DFT results

## Sn2Sb2Se5 [Cm]
SCAN results
remark: doubtful: it includes the strain energy of another functional's geometry
heat of formation: -0.3 eV per atom
experiment: Sn2Sb2Se5 (phase not stated): formation enthalpy -338.6 kJ/mol (298 K, EMF)

## hexagonal BaNi2In9 [P6/mmm, hexagonal]
PBE results
heat of formation: -0.2 eV per atom

## tetragonal Sb2CoNiO6 [P4mm, tetragonal]
PBE results
remark: doubtful: it includes the strain energy of another functional's geometry
heat of formation: -1.0 eV per atom

## hexagonal WTiSi2 [P-6m2, hexagonal]
PW91 results
average DOS within approximately ±0.2 eV of the Fermi level: 0.470 states/eV per atom
Fermi velocity averaged over the Fermi surface: 4.324 10⁵ m/s

## monoclinic InCu7O4 [P2/m, monoclinic], uniaxial strain ∥ [001]: -1.5%
PBE results
average volume per atom: 15 Å^3/atom

## hexagonal MoSeTe [P63mc, hexagonal]
HSE06@PBE results
theoretical direct gap E_g,dir: 1.775 eV

## orthorhombic LiBiTeO6 [Imma, orthorhombic]
r²SCAN results
length of lattice vector a: 7.281 Å
lattice constant b: 7.340 Å
lattice constant c: 10.39 Å
density: 5.260 g/cm³
mean distance to the closest neighbouring atom: 2.008 Å
d_min(O–first shell): 1.910 Å

## orthorhombic Fe3PtPdNi [Amm2, orthorhombic], uniaxial strain ∥ [100]: +1.6%
PBE results
average volume per atom: 13 Å^3/atom

## CrS2 [P-3m1], +1.2% uniaxial strain along [1-100]
rev-vdW-DF2 results
strain averaged over the two transverse directions: -0.354 %

## trigonal InGaNSb [P3m1, trigonal]
PBEsol results
average DOS within approximately ±0.2 eV of the Fermi level: 0.213 states/eV per atom

## CuAlSSe [Cc]
r²SCAN results
electron effective mass m*: 0.20 m0

## Hf3Ru3BiAsP [P-6], at 5 GPa
PBEsol results
average volume per atom: 16 Å^3/atom